Simulation summary

With r2SCAN+rVV10, we obtain for C17H14FeO3 (No. 2) a VB1–VB2 splitting of 0.01 eV. Calculations on ThCuTlSe3 (No. 63) with r2SCAN+rVV10 yield a VB1–VB2 splitting of 0.00 eV. Calculations on Cs6IBr5 (No. 12) with r2SCAN+rVV10 yield a VB1–VB2 splitting of 0.00 eV. With r2SCAN+rVV10, we obtain for C18H12N6NiS4 (No. 2) a VB1–VB2 splitting of 0.83 eV. With r2SCAN+rVV10, we obtain for Ca3K2Br8 (No. 12) a VB1–VB2 splitting of 0.00 eV. Calculations on SrLiSbS3 (No. 14) with DFT (r2SCAN) yield a VB1–VB2 splitting of 0.07 eV. Calculations on ordered CsK0.5Li0.5Se (No. 72) with r2SCAN+rVV10 yield a VB1–VB2 splitting of 0.00 eV. With DFT (r2SCAN), we obtain for LiB2AsO6 (No. 148) a VB1–VB2 splitting of 0.00 eV. Calculations on C13H10ClN3OS (No. 2) with r2SCAN+rVV10 yield a VB1–VB2 splitting of 0.04 eV. With r2SCAN+rVV10, we obtain for monoclinic TlGaS2 (C2/c) a VB1–VB2 splitting of 0.58 eV. Calculations on CuKTe (No. 187) with r2SCAN+rVV10 yield a VB1–VB2 splitting of 0.00 eV. Calculations on Nb2Cd2O7 (No. 227) with DFT (r2SCAN) yield a VB1–VB2 splitting of 0.00 eV. Calculations on V2Bi4O11 (No. 2) with DFT (r2SCAN) yield a VB1–VB2 splitting of 0.14 eV. Calculations on Mg2TaPd3Sb3 (Cc) with DFT (r2SCAN) yield a VB1–VB2 splitting of 0.04 eV. With r2SCAN+rVV10, we obtain for BaNa2GeTe4 (No. 121) a VB1–VB2 splitting of 0.48 eV. With DFT (r2SCAN), we obtain for Y3GaS6 (Cmc21) a VB1–VB2 splitting of 0.01 eV. With r2SCAN+rVV10, we obtain for Tl3SbS4 (No. 2) a VB1–VB2 splitting of 0.12 eV. Calculations on C24H40N2Si2 (No. 2) with r2SCAN+rVV10 yield a VB1–VB2 splitting of 0.01 eV. Calculations on C4H5ON2Br (P-1) with r2SCAN+rVV10 yield a VB1–VB2 splitting of 0.21 eV. With r2SCAN+rVV10, we obtain for C8H5FeNO2S (No. 2) a VB1–VB2 splitting of 0.00 eV. With DFT (r2SCAN), we obtain for SnSrLi2S4 (No. 121) a VB1–VB2 splitting of 0.39 eV. With DFT (r2SCAN), we obtain for Ca2O2H2BrCl (No. 156) a VB1–VB2 splitting of 0.00 eV. With DFT (r2SCAN), we obtain for AcCaPH2 (No. 63) a VB1–VB2 splitting of 0.45 eV. With DFT (r2SCAN), we obtain for TiRb2F8 (No. 12) a VB1–VB2 splitting of 0.01 eV.